Computed values

MnTe2 (P-3m1) was studied in rev-vdW-DF2, where its magnetic moment equals 0.9 μB/atom.

Ge6 Pt7 Zr4 (Im-3m) (at a pressure of 2.5 GPa) was studied in optB88-vdW, where its density of states within about 0.4 eV of the Fermi level equals 0.723 states/eV per atom.

O4 Pb2 V1 (I4/mmm) was studied in PET-OMat-S (machine-learned potential) (remark: without LO-TO splitting), where its highest zone-center phonon equals 536 cm-1.

Within PBEsol, Cr3 N1 Pt1 (P-4m2) is found to have a volume of 11 Å³/atom.

Within optB88-vdW, CIN (Pmmn) (at 1.5 GPa) is found to have a lowest optical phonon at the zone centre (negative if imaginary) of 58.97 cm⁻¹.

Cs2KTiF6 (Fm-3m) (-2.25% biaxial strain in the (111) plane) was studied in rSCAN, where its spin polarisation near the Fermi level equals 100 % and its largest spin moment on one atom equals 0.896 μB.

Within rev-vdW-DF2, Co1 In6 La1 (P4/mmm) is found to have a formation energy of -0.2 eV/atom.

Li5PTe (P4/mmm) (on the lattice of Li5PSe) was studied in WC, where its calculated band gap equals 1.1 eV.